{"compound": "silylated α-cristobalite SiO2(101) (OSiMe3 coverage 2.4 nm⁻², OH coverage 2.4 nm⁻²)", "system": "band of the rock of CH3 bonded to Si (mixed with the antisymmetric Si-C stretch of CH3 bonded to Si; the 3rd highest in wavenumber of 3 such; one mode per cell) at the reacting site after the step O-H* + HfCl4 → O-HfCl3* + HCl, cell area 1.6 nm²", "method": "r2SCAN+rVV10", "remark": "one of several forms of this termination; the product may have lower forms", "weight of the assigned motion in the band [%]": 61}